Relaxed structures from a DFT study of interstitial H near the interface of orthorhombic HfO2(100) on amorphous SiO2

They can include metastable forms and reference structures, such as a clean host or a free molecule. Learned potentials proposed many of the starting structures, and made any amorphous part.

A periodic cell (HHf50O174Si37, net moment 1 μB), relaxed in HSE06:
262
Lattice="11.2608 0 0 0.0512 11.2991 0 0 0 25.829" pbc="T T T"
O 9.645 7.975 0.014
O 11.167 10.225 0.041
O 6.714 1.081 0.15
O 2.873 6.014 0.165
O 4.937 7.646 0.221
O 9.273 1.912 0.295
O 0.34 6.768 0.328
O 7.237 8.847 0.266
O 4.869 4.152 0.427
O 2.447 10.923 0.388
Hf 2.399 1.839 0.946
Hf 9.076 4.119 0.955
Hf 1.09 4.961 0.96
Hf 3.546 9.297 1.09
Hf 11.252 8.576 1.193
Hf 4.618 5.879 1.292
Hf 6.806 10.688 1.259
Hf 10.422 0.612 1.434
Hf 5.88 2.796 1.357
Hf 8.194 7.383 1.405
O 4.222 1.608 1.787
O 8.756 10.711 1.752
O 10.865 3.704 1.85
O 6.553 6.193 1.883
O 1.853 8.432 1.899
O 0.942 1.095 2.449
O 7.67 3.326 2.422
O 2.013 3.395 2.434
O 5.315 10.057 2.4
O 8.855 5.595 2.577
O 4.151 7.881 2.645
O 9.887 7.907 2.556
O 6.462 1.018 2.722
O 3.212 5.569 2.66
O 10.994 10.194 2.673
O 0.721 6.122 2.946
O 5.293 4.002 3.034
O 7.48 8.644 2.987
O 3.018 10.684 3.021
O 9.768 1.626 3.111
Hf 4.593 0.513 3.598
Hf 0.261 2.84 3.609
Hf 7.032 5.098 3.643
Hf 2.416 7.298 3.611
Hf 9.239 9.661 3.709
Hf 7.92 1.81 4.016
Hf 3.421 4.059 4.013
Hf 10.267 6.28 4.015
Hf 5.634 8.559 3.961
Hf 1.262 10.837 3.976
O 3.489 1.967 4.462
O 10.305 4.226 4.521
O 5.806 6.504 4.482
O 1.252 8.754 4.504
O 8.072 11.06 4.529
O 0.513 1.286 5.016
O 9.533 8.078 5.047
O 5.049 10.32 5.014
O 7.275 3.56 5.052
O 2.741 5.806 5.112
O 1.673 3.538 5.212
O 8.438 5.808 5.201
O 3.929 8.053 5.241
O 10.676 10.341 5.247
O 6.16 1.298 5.307
O 4.656 4.253 5.718
O 0.174 6.515 5.723
O 6.924 8.796 5.678
O 2.459 11.049 5.713
O 9.129 2.026 5.753
Hf 2.295 1.794 6.263
Hf 9.068 4.073 6.28
Hf 4.554 6.324 6.265
Hf 0.073 8.6 6.255
Hf 6.825 10.854 6.266
Hf 10.32 0.63 6.599
Hf 1.357 5.114 6.648
Hf 8.084 7.4 6.584
Hf 3.636 9.641 6.602
Hf 5.833 2.87 6.652
O 6.397 6.209 7.107
O 1.912 8.526 7.13
O 4.111 1.74 7.181
O 10.896 3.962 7.164
O 8.639 10.792 7.164
O 0.827 1.137 7.579
O 9.862 7.933 7.628
O 5.392 10.206 7.636
O 7.607 3.429 7.703
O 3.142 5.644 7.678
O 8.745 5.667 7.816
O 4.262 7.946 7.838
O 10.995 10.176 7.799
O 6.497 1.157 7.946
O 1.983 3.38 7.91
O 0.767 6.241 8.338
O 7.5 8.532 8.324
O 9.739 1.741 8.415
O 5.238 3.943 8.415
O 3.068 10.78 8.361
Hf 4.721 0.639 8.933
Hf 0.183 2.872 8.925
Hf 6.921 5.197 8.889
Hf 2.497 7.401 8.859
Hf 9.192 9.7 8.858
Hf 1.22 10.782 9.133
Hf 10.17 6.396 9.166
Hf 7.9 1.917 9.329
Hf 3.414 4.021 9.331
Hf 5.68 8.671 9.274
O 1.209 8.732 9.644
O 5.677 6.577 9.674
O 10.277 4.33 9.813
O 8.242 11.217 9.944
O 3.518 1.952 9.971
O 0.631 1.219 10.086
O 2.722 5.814 10.236
O 9.562 8.137 10.214
O 5.143 10.434 10.227
O 10.667 10.341 10.333
O 7.274 3.702 10.386
O 8.38 5.951 10.373
O 3.87 8.168 10.51
O 6.159 1.452 10.592
O 1.599 3.53 10.599
O 6.972 8.921 10.944
O 4.635 4.292 11.034
O 11.263 6.542 10.999
O 9.107 2.201 11.132
O 2.256 10.815 11.097
Hf 4.444 6.382 11.416
Hf 0.123 8.635 11.416
Hf 2.164 1.55 11.487
Hf 9.008 4.26 11.471
Hf 6.708 10.927 11.64
Hf 9.944 0.409 11.652
Hf 1.231 5.253 11.83
Hf 8.203 7.535 11.818
Hf 5.891 3.042 12.08
O 6.362 6.338 12.136
O 1.815 8.212 12.276
Hf 3.338 9.471 12.282
O 10.815 3.979 12.492
O 0.283 1.479 12.587
O 8.435 11.048 12.563
O 3.008 5.79 12.805
O 3.463 1 12.93
O 9.867 8.16 12.861
O 10.958 10.288 12.905
O 8.76 5.787 12.957
O 5.166 10.357 13.046
O 6.078 1.262 13.094
O 4.605 7.717 13.137
O 1.894 3.271 13.236
O 7.454 3.791 13.195
Si 0.282 2.866 13.391
Si 6.085 7.203 13.547
O 7.273 8.242 13.523
O 4.533 3.407 13.556
Si 4.78 0.512 13.746
O 0.804 5.832 13.751
Si 10.313 9.257 13.993
Si 7.799 5.139 14.115
O 2.723 9.843 14.154
Si 2.281 6.106 14.293
Si 3.161 3.497 14.355
O 6.462 5.985 14.59
O 10.998 2.675 14.848
O 0.323 8.705 14.806
O 2.89 4.871 15.148
O 9.187 9.596 15.104
O 2.549 7.419 15.166
Si 1.895 8.905 15.153
O 4.756 0.676 15.373
O 2.844 2.336 15.443
O 8.682 4.98 15.453
O 0.379 0.296 15.965
Si 11.022 1.762 16.178
Si 4.087 1.824 16.334
O 9.487 7.348 16.418
O 5.021 3.158 16.498
O 9.469 1.565 16.576
Si 9.195 8.937 16.598
Si 9.381 5.766 16.695
O 1.819 9.512 16.673
O 10.774 5.012 17.034
Si 0.586 10.452 17.127
O 0.541 2.627 17.296
O 7.456 3.086 17.262
O 7.772 9.146 17.4
O 10.438 9.655 17.37
Si 6.002 3.596 17.704
O 3.668 1.391 17.843
Si 8.644 2.174 17.818
Si 11.034 3.806 18.097
O 6.061 5.168 18.11
O 8.595 5.571 18.076
O 0.922 11.271 18.485
O 7.999 0.966 18.655
O 9.678 3.097 18.666
Si 7.056 8.91 18.863
O 5.531 2.77 19.006
Si 7.302 5.81 18.971
O 5.442 9.053 19.152
Si 4.236 1.86 19.306
O 0.648 4.31 19.328
O 7.285 7.378 19.267
O 1.247 6.882 19.667
Si 8.411 0.093 19.944
O 7.77 9.941 19.882
Si 0.325 10.924 19.944
O 10.04 11.262 20
O 4.708 0.56 20.112
O 0.52 9.345 20.074
O 3.275 2.668 20.349
O 7.436 5.063 20.39
Si 1.145 5.42 20.354
O 3.061 8.705 20.372
Si 1.529 8.212 20.55
Si 4.666 8.78 20.572
O 2.618 5.096 20.893
O 0.974 0.449 21.124
O 7.981 0.902 21.248
O 5.062 4.354 21.192
O 5.173 7.438 21.324
Si 3.549 3.902 21.399
Si 4.676 0.189 21.69
Si 6.563 4.623 21.67
O 0.178 5.502 21.654
O 5.033 9.917 21.669
O 1.069 7.917 22.077
O 7.209 3.269 22.243
O 3.252 0.461 22.339
Si 7.231 1.676 22.409
Si 1.681 0.667 22.541
O 5.744 1.064 22.526
O 6.483 5.777 22.806
Si 0.45 6.604 22.815
Si 5.45 7.026 22.867
O 3.346 3.665 22.994
H 9.207 9.632 23.045
O 1.371 2.136 23.144
O 4.077 6.695 23.633
O 10.353 6.753 23.669
O 6.16 8.223 23.724
O 1.243 10.883 23.653
O 8.082 1.419 23.765
O 1.611 6.209 23.849
Si 2.498 2.848 24.111
Si 2.818 6.954 24.649
O 3.304 1.742 24.943
O 2.649 8.478 25.154
Si 5.865 8.679 25.226
Si 1.148 11.067 25.237
Si 7.904 1.927 25.259
Si 10.146 6.431 25.258
O 1.869 3.575 25.478
O 10.636 4.787 25.514
O 7.413 3.423 25.622
O 5.197 10.101 25.619
O 0.585 1.231 25.758
O 8.601 5.889 25.808

A periodic cell (HHf50O174Si37, charge -1), relaxed in HSE06:
262
Lattice="11.2608 0 0 0.0512 11.2991 0 0 0 25.829" pbc="T T T"
O 9.652 7.945 0.029
O 11.184 10.186 0.046
O 6.398 1.175 0.112
O 2.871 5.999 0.147
O 4.929 7.621 0.204
O 0.345 6.739 0.32
O 7.227 8.809 0.299
O 9.286 1.912 0.39
O 4.885 4.177 0.383
O 2.462 10.909 0.384
Hf 2.405 1.818 0.941
Hf 9.061 4.043 0.9
Hf 1.083 4.939 0.96
Hf 3.584 9.296 1.084
Hf 6.86 10.769 1.112
Hf 11.274 8.54 1.199
Hf 5.911 2.825 1.307
Hf 4.618 5.868 1.288
Hf 10.417 0.565 1.435
Hf 8.206 7.352 1.418
O 4.209 1.639 1.804
O 10.869 3.696 1.852
O 6.553 6.173 1.873
O 1.883 8.418 1.893
O 8.749 10.659 1.87
O 5.396 10.053 2.344
O 0.947 1.069 2.438
O 7.679 3.341 2.445
O 2.014 3.376 2.435
O 3.193 5.559 2.643
O 8.861 5.589 2.583
O 4.176 7.876 2.641
O 9.915 7.889 2.564
O 6.506 1.027 2.682
O 11.021 10.157 2.681
O 0.727 6.121 2.945
O 5.286 4.036 3.025
O 3.057 10.662 3.003
O 9.787 1.6 3.128
O 7.524 8.513 3.069
Hf 4.639 0.508 3.545
Hf 0.259 2.822 3.593
Hf 7.044 5.096 3.629
Hf 2.433 7.288 3.599
Hf 9.238 9.643 3.708
Hf 5.663 8.558 3.934
Hf 7.931 1.804 4.001
Hf 3.433 4.039 3.988
Hf 10.268 6.268 4.002
Hf 1.287 10.818 3.956
O 3.511 1.942 4.457
O 10.316 4.21 4.525
O 5.809 6.496 4.489
O 1.274 8.74 4.505
O 8.082 11.051 4.549
O 0.533 1.264 5.006
O 5.068 10.315 4.993
O 7.283 3.552 5.056
O 2.758 5.79 5.101
O 9.553 8.054 5.065
O 1.684 3.52 5.209
O 8.445 5.796 5.207
O 3.939 8.046 5.233
O 10.691 10.324 5.244
O 6.168 1.294 5.288
O 4.66 4.237 5.717
O 0.192 6.5 5.722
O 6.928 8.79 5.699
O 2.468 11.028 5.709
O 9.142 2.017 5.756
Hf 2.313 1.775 6.239
Hf 4.57 6.313 6.241
Hf 0.087 8.584 6.241
Hf 9.08 4.062 6.269
Hf 6.837 10.848 6.251
Hf 10.335 0.615 6.578
Hf 5.846 2.862 6.634
Hf 1.372 5.099 6.631
Hf 8.097 7.391 6.572
Hf 3.655 9.628 6.58
O 6.407 6.198 7.108
O 1.927 8.516 7.128
O 4.125 1.729 7.176
O 10.908 3.954 7.163
O 8.649 10.784 7.168
O 0.836 1.128 7.568
O 9.874 7.926 7.633
O 5.4 10.199 7.63
O 7.617 3.421 7.703
O 3.153 5.634 7.673
O 8.757 5.658 7.815
O 4.276 7.938 7.834
O 11.009 10.164 7.791
O 6.51 1.148 7.938
O 1.997 3.367 7.906
O 0.779 6.23 8.334
O 7.513 8.52 8.333
O 9.751 1.731 8.416
O 5.25 3.934 8.411
O 3.08 10.773 8.355
Hf 2.507 7.392 8.841
Hf 9.206 9.692 8.845
Hf 4.729 0.631 8.916
Hf 0.193 2.862 8.908
Hf 6.929 5.191 8.876
Hf 1.231 10.774 9.114
Hf 10.182 6.389 9.154
Hf 7.91 1.911 9.314
Hf 3.424 4.018 9.312
Hf 5.69 8.665 9.26
O 1.222 8.723 9.641
O 5.685 6.571 9.672
O 10.288 4.322 9.808
O 8.258 11.211 9.948
O 3.533 1.946 9.967
O 0.648 1.209 10.075
O 2.733 5.808 10.231
O 9.573 8.13 10.214
O 5.158 10.428 10.218
O 10.679 10.334 10.322
O 7.282 3.696 10.382
O 8.389 5.946 10.366
O 3.88 8.164 10.511
O 6.172 1.446 10.587
O 1.608 3.523 10.592
O 6.978 8.915 10.947
O 4.643 4.287 11.029
O 11.274 6.536 10.993
O 9.115 2.197 11.128
O 2.269 10.806 11.09
Hf 4.454 6.377 11.406
Hf 0.132 8.629 11.403
Hf 2.174 1.544 11.47
Hf 9.018 4.255 11.456
Hf 9.945 0.403 11.634
Hf 6.718 10.922 11.63
Hf 1.242 5.246 11.816
Hf 8.212 7.529 11.806
Hf 5.899 3.035 12.062
O 6.372 6.332 12.132
O 1.82 8.209 12.279
Hf 3.344 9.463 12.271
O 10.823 3.976 12.482
O 0.288 1.473 12.574
O 8.443 11.044 12.562
O 3.014 5.788 12.798
O 3.466 0.996 12.925
O 8.768 5.78 12.946
O 9.874 8.156 12.854
O 10.968 10.286 12.891
O 5.169 10.351 13.038
O 6.083 1.256 13.088
O 4.614 7.708 13.136
O 1.9 3.268 13.225
O 7.459 3.783 13.187
Si 0.289 2.86 13.375
O 4.54 3.401 13.548
Si 6.094 7.196 13.54
O 7.285 8.231 13.524
Si 4.783 0.506 13.734
O 0.809 5.826 13.742
Si 10.318 9.26 13.977
Si 7.804 5.132 14.099
O 2.73 9.836 14.152
Si 3.167 3.493 14.342
Si 2.284 6.103 14.283
O 6.469 5.975 14.584
O 11.004 2.675 14.834
O 0.321 8.709 14.802
O 2.896 4.867 15.138
Si 1.894 8.904 15.147
O 9.19 9.611 15.084
O 2.543 7.415 15.165
O 4.754 0.666 15.363
O 2.841 2.332 15.43
O 8.692 4.978 15.436
O 0.38 0.303 15.96
Si 11.024 1.77 16.167
Si 4.083 1.816 16.319
O 9.467 7.362 16.402
O 5.019 3.148 16.473
O 9.47 1.573 16.563
Si 9.181 8.954 16.577
Si 9.377 5.777 16.675
O 1.81 9.514 16.669
O 10.774 5.033 17.023
Si 0.577 10.457 17.121
O 7.451 3.085 17.244
O 0.537 2.644 17.283
O 7.753 9.18 17.364
O 10.426 9.663 17.356
Si 5.995 3.596 17.677
O 3.666 1.391 17.832
Si 8.642 2.179 17.804
O 8.585 5.573 18.049
Si 11.027 3.822 18.082
O 6.047 5.174 18.057
O 0.901 11.282 18.478
O 8.004 0.97 18.642
O 9.672 3.11 18.647
Si 7.034 8.935 18.828
Si 7.279 5.827 18.923
O 5.522 2.784 18.986
O 5.424 9.08 19.138
O 7.257 7.396 19.194
Si 4.232 1.868 19.296
O 0.633 4.326 19.317
O 1.253 6.891 19.663
Si 8.396 0.099 19.941
O 7.765 9.943 19.854
Si 0.311 10.926 19.942
O 10.025 11.261 20.006
O 4.709 0.573 20.104
O 0.518 9.348 20.051
O 3.265 2.675 20.331
O 7.404 5.106 20.347
Si 1.125 5.432 20.352
O 3.058 8.719 20.383
Si 1.524 8.221 20.551
Si 4.665 8.801 20.571
O 2.587 5.091 20.901
O 0.961 0.443 21.124
O 7.938 0.893 21.235
O 5.03 4.388 21.156
O 5.184 7.458 21.312
Si 3.534 3.903 21.392
Si 6.538 4.641 21.625
O 0.15 5.524 21.641
Si 4.677 0.209 21.687
O 5.044 9.937 21.662
O 7.194 3.284 22.136
O 1.044 7.931 22.07
O 3.241 0.458 22.316
Si 7.221 1.707 22.402
Si 1.672 0.66 22.543
O 5.725 1.1 22.52
O 6.471 5.773 22.779
Si 0.436 6.613 22.815
Si 5.451 7.029 22.857
O 3.345 3.65 22.984
O 1.363 2.132 23.134
O 4.069 6.707 23.607
O 8.086 1.514 23.725
O 10.344 6.75 23.673
O 6.188 8.196 23.723
O 1.246 10.869 23.65
O 1.612 6.213 23.825
Si 2.493 2.835 24.107
Si 2.817 6.951 24.644
O 3.289 1.717 24.926
O 2.643 8.472 25.149
Si 5.881 8.646 25.228
Si 1.155 11.041 25.239
Si 7.904 1.618 25.319
Si 10.137 6.401 25.261
H 8.21 0.016 25.454
O 1.873 3.559 25.475
O 10.64 4.762 25.497
O 5.195 10.067 25.564
O 7.461 3.254 25.66
O 0.58 1.2 25.754
O 8.592 5.856 25.797
